DFT results

When monoclinic ordered Na₀.₅Li₀.₅BaCl₃ (P2₁/c) is calculated with r2SCAN+rVV10, the electrons per atom (filled shells, Ba 5p) is 6.0, the band centre from the valence band top (filled shells, Ba 5p) is -10.40 eV, the electrons per atom (filled shells, Cl 3p) is 5.8 and the band centre from the valence band top (filled shells, Cl 3p) is -1.04 eV. When MgNiAl3 (P21/m) is calculated with r2SCAN, the states at the Fermi level is 0.34 per eV per atom. We ran r2SCAN on cubic Dy₆Zn₂₃ (Fm3̄m) and found that its colour CIELAB (L*) is 81, its colour CIELAB (a*) is 0.00, its colour CIELAB (b*) is 1 and its colour CIELAB (C*) is 1. We ran r2SCAN on Ru2InSi (P4/mmm) and found that its quadrupole coupling size (In) is 14.1 MHz, its highest NQR line (In) is 2.35 MHz, its field gradient Vzz (Si) is -0.96 ×10²¹ V/m² and its field gradient's asymmetry (Si) is 0.00. We ran r2SCAN on Ta2Mo (Cmcm) and found that its unscreened plasma energy of free electrons is 6.59 eV, its least unscreened plasma energy over polarisations is 5.47 eV, its lowest plasmon is 14.88 eV, its plasmonic quality −ε1/ε2 at 633 nm is 0.04, its sunlight absorbed by an opaque piece is 35 % and its daylight through a 10 nm film is 21 %. When Rb2KTlF6 (P21/c) is calculated with r2SCAN, the nearest neighbours (Tl–F) is 2.17 Å, the nearest neighbours (K–F) is 2.57 Å and the nearest neighbours (Rb–F) is 2.81 Å. When Sr2(HF)2(HF2)2(PF6)F (P4122) is calculated with r2SCAN, the distance to the next valence band is 0.00 eV. We ran r2SCAN on orthorhombic LiBaScS₃ (Cmcm) and found that its electron density of states mass is 0.64 m_e, its effective density of conduction states at 300 K is 1.3e+19 per cm³, its distance to the next conduction band is 0.46 eV, its hole mass is 0.67 m_e, its hole density of states mass is 0.85 m_e and its effective density of valence states at 300 K is 2e+19 per cm³.